At the HSE06 level, rhombohedral RaPbCl6 (radium lead chloride) in R-3 (lattice fixed to that of RaSnCl6) shows a computed E_gap of 2.71 eV.